Calculated properties

formula & space group & method & single-crystal elastic constant C44 [GPa] & Hill-averaged Poisson ratio \\
\hline
hexagonal MgAl₃B₈ & P6/mmm & PET-MAD-S 1.6 (machine-learned potential) & 56.42 & 0.212 \\